First-principles data

| crystal | space group | functional | remark | result |
|---|---|---|---|---|
| trigonal Co2CrO6 | P-31m, no. 162 | r2SCAN+rVV10 | the magnetic order is undecided | largest local moment 1.55 Bohr magnetons; volume magnetization μ_0M 0.00 T; abs(P(E_F)) 100 %; energetic preference for ferromagnetism over the lowest-lying alternative ordering 3 meV per magnetic atom |
| tetragonal SrNiH2O | P4/mmm, no. 123 | r²SCAN | - | largest local moment 1.13 Bohr magnetons; volume magnetization μ_0M 0.00 T; energetic preference for ferromagnetism over the lowest-lying alternative ordering -280 meV per magnetic atom |
| monoclinic Pb2CdRuO6 | C2/m, no. 12 | r²SCAN | - | largest local moment 1.18 Bohr magnetons; volume magnetization μ_0M 0.17 T; abs(P(E_F)) 99 %; energetic preference for ferromagnetism over the lowest-lying alternative ordering 11 meV per magnetic atom |
| tetragonal CsCu2F6 | I41/amd, no. 141 | GGA-PBE | - | largest local moment 0.76 Bohr magnetons; volume magnetization μ_0M 0.00 T; abs(P(E_F)) 0.0 % |